First-principles data

* TlCu₃O₂ (F4̄3m, cubic): r²SCAN+U net spin moment 0.0 μB per atom
* Sr2N (R-3m): r²SCAN net spin moment 0.0 μB per atom
* TiRe₂Al (Fm3̄m, cubic): r²SCAN net spin moment 0.0 μB per atom
* Al₂CS (R3̄m, rhombohedral): rev-vdW-DF2 net spin moment 0.0 μB per atom
* TiPdPb (P4̄m2, tetragonal): r²SCAN net spin moment 0.0 μB per atom
* W3MoAl4B4 (Pmm2): r²SCAN net spin moment 0.0 μB per atom
* Gd2CuTiO6 (Pmc21): r²SCAN+U (remark: the magnetic order is undecided) net spin moment 0.0 μB per atom
* CaTc₂Ge₂ (C2/m, monoclinic): GGA-PBEsol net spin moment 0.0 μB per atom
* NpTa₃B₄O₁₆ (C222, orthorhombic): r²SCAN (remark: the magnetic order is undecided) net spin moment 0.1 μB per atom
* (CF4)(SF4) (Cmc21): HSE06+D3 net spin moment 0.0 μB per atom
* LiAuIn2 (Fm-3m): r²SCAN+rVV10 net spin moment 0.0 μB per atom
* Ca3LaIr (Pm-3m): r²SCAN (remark: the magnetic order is undecided) net spin moment 0.0 μB per atom
* Al₃SbTe₃ (Pmm2, orthorhombic): r²SCAN+rVV10 net spin moment 0.0 μB per atom
* MnGa2SnN4 (I-42m): HSE net spin moment 0.0 μB per atom
* Mg3ZnO4 (Cm): r²SCAN+rVV10 net spin moment 0.0 μB per atom
* InSb₃O₆ (P2₁, monoclinic): r²SCAN+rVV10 net spin moment 0.0 μB per atom
* LiGeBO3 (P63): HSE net spin moment 0.0 μB per atom
* Ho₆WO₁₂ (R3̄, rhombohedral): r²SCAN (remark: 4f moments left out) net spin moment 0.0 μB per atom
* LaSiAs2P (P21): r²SCAN0 net spin moment 0.0 μB per atom
* GaAlB₂O₆ (C2/c, monoclinic): r²SCAN net spin moment 0.0 μB per atom
* Bi₇Te (C2/m, monoclinic): r²SCAN+rVV10 net spin moment 0.0 μB per atom
* W₆B₂Se₆S₉ (P31m, trigonal): r²SCAN+rVV10 net spin moment 0.0 μB per atom
* PdPb₃Bi₂ (P4/mmm, tetragonal): optB86b-vdW net spin moment 0.0 μB per atom
* Fe₅Ni₄Al (P4/m, tetragonal): r²SCAN net spin moment 1.7 μB per atom